First-principles data

Q: What does r2SCAN give for the (11-20) surface of HgZn4SeTe4 in R3m (thickness t = 4.3 Å)?
A: The computed bandgap energy is 2.38 eV.

Q: What does HSE06 give for the (10-10) surface of Ti6In2O in P-3m1 (thickness t = 20.3 Å)?
A: The computed bandgap energy is 0.00 eV.

Task: estimate the HSE06 result for the (11-20) surface of PdAu2 in R-3m (thickness t = 4.3 Å).
Answer: computed bandgap energy 0.00 eV

Q: What does HISS give for the (11-20) surface of Y2CuAl3 in P3m1 (4.4 Å film)?
A: The computed bandgap energy is 0.00 eV.